Simulation summary

## process e⁻ + SnCl3(OSiH3) → SnCl3⁻ + SiH3O (DEA, gas phase)
B2GP-PLYP-D3(BJ)//ωB97X-D3(BJ) results
remark: not checked against measurements
reaction threshold energy from thermochemistry at 0 K: -0.25 eV

## gas-phase dissociative electron attachment e⁻ + RhMe(CO)3 → Rh(CO)3 + CH3⁻
CCSD(T)//ωB97X-D3(BJ) results
remark: not checked against measurements
reaction threshold energy from thermochemistry at 0 K: 2.43 eV

## gas-phase dissociative ionization e⁻ + BMe2(NHMe) → BMe(NHMe)⁺ + CH3 + 2 e⁻
CCSD(T)//ωB97X-D3(BJ) results
remark: not checked against measurements
reaction threshold energy from thermochemistry at 0 K: 10.29 eV

## gas-phase dissociative ionization e⁻ + AlCl2(OSiMe3) → AlCl2⁺ + OSiMe3 + 2 e⁻
B2GP-PLYP-D3(BJ)//ωB97X-D3(BJ) results
remark: not checked against measurements
reaction threshold energy from thermochemistry at 0 K: 13.60 eV

## process e⁻ + IrI(CO)2 → IrI(CO)⁻ + CO (DEA, gas phase)
r2SCAN-D4//ωB97X-D3(BJ) results
remark: not checked against measurements
reaction threshold energy from thermochemistry at 0 K: -0.42 eV

## gas-phase dissociative ionization e⁻ + HfCp2Cl2 → HfCpCl2 + Cp⁺ + 2 e⁻
r2SCAN-D4//ωB97X-D3(BJ) results
remark: not checked against measurements
reaction threshold energy from thermochemistry at 0 K: 11.92 eV

## the gas-phase dissociative ionization e⁻ + Zn(NEt2) → Zn⁺ + NEt2 + 2 e⁻
ωB97M-V//ωB97X-D3(BJ) results
remark: not checked against measurements
reaction threshold energy from thermochemistry at 0 K: 9.82 eV

## formation of the TiH2Cl⁺/Cl⁻ ion pair (cation rearranged) in electron collisions with free TiH2Cl2 molecules
r2SCAN-D4//ωB97X-D3(BJ) results
remark: not checked against measurements
reaction threshold energy from thermochemistry at 0 K: 8.56 eV

## gas-phase dissociative ionization e⁻ + GeH2(NMe2) → GeH2 + NMe2⁺ + 2 e⁻
B2GP-PLYP-D3(BJ)//ωB97X-D3(BJ) results
remark: not checked against measurements; a ground state's spin is unsure; the ion is taken intact, though it has a lower isomer
reaction threshold energy from thermochemistry at 0 K: 11.00 eV

## the gas-phase dissociative ionization e⁻ + Si(O)MeCl → Si(O)Me + Cl⁺ + 2 e⁻
PBE0-D3(BJ)//ωB97X-D3(BJ) results
remark: not checked against measurements
reaction threshold energy from thermochemistry at 0 K: 17.48 eV

## gas-phase dissociative ionization e⁻ + Si(allyl)(OMe)3 → Si(OMe)3⁺ + allyl + 2 e⁻
B2GP-PLYP-D3(BJ)//ωB97X-D3(BJ) results
remark: not checked against measurements
reaction threshold energy from thermochemistry at 0 K: 9.39 eV

## the gas-phase ion-pair formation e⁻ + AlMe(NMe2) → Al(NMe2)⁺ + CH3⁻ + e⁻
B2GP-PLYP-D3(BJ)//ωB97X-D3(BJ) results
remark: not checked against measurements
reaction threshold energy from thermochemistry at 0 K: 9.46 eV

## production of SH⁻ plus AlH by dissociative attachment of a free electron to vapor-phase AlH(SH)
B2GP-PLYP-D3(BJ)//ωB97X-D3(BJ) results
remark: not checked against measurements
reaction threshold energy from thermochemistry at 0 K: 0.46 eV

## the gas-phase dissociative electron attachment e⁻ + SiH2(OH) → SiH(OH)⁻ + H
PBE0-D3(BJ)//ωB97X-D3(BJ) results
remark: not checked against measurements
reaction threshold energy from thermochemistry at 0 K: 1.98 eV

## gas-phase dissociative ionization e⁻ + TeHPh → TeH + Ph⁺ + 2 e⁻
PBE0-D3(BJ)//ωB97X-D3(BJ) results
remark: not checked against measurements
reaction threshold energy from thermochemistry at 0 K: 10.88 eV

## the gas-phase dissociative electron attachment e⁻ + WF3Cl2 → WF3Cl⁻ + Cl
ωB97M-V//ωB97X-D3(BJ) results
remark: not checked against measurements
reaction threshold energy from thermochemistry at 0 K: 0.93 eV